First-principles data

| formula | case | theory | remark | activation energy of the vacancy hop relative to Ru's own (barrier difference less binding) [eV] |
|---|---|---|---|---|
| Ta on Ru's site in amorphous Ru50Ti50 | mean over sites | PBEsol on r²SCAN geometries | the same calculation in r2SCAN missed its lab check; a learned potential made the glass; only 2 sites gave a value; sites were chosen for an easy hop of the host's atom | 0.21 |